When RbInO2 (space group R-3m) is calculated with DFT-PBEsol, the bulk elastic modulus is 95 GPa.
When ordered Ba0.5Sr0.5Ga (space group P4/mmm) is calculated with PET-MAD-S 1.6 (machine-learned potential), the bulk elastic modulus is 32 GPa.
We ran rVV10 on LuHBr (space group R-3m) and found that its bulk elastic modulus is 38 GPa.
When NaLiS (space group F-43m) is calculated with PET-OMAD-S (machine-learned potential), the bulk elastic modulus is 44 GPa.